- Ga2AuNaTe4 (P1, no. 1): r²SCAN+rVV10 formation energy from the elements -0.43 eV/atom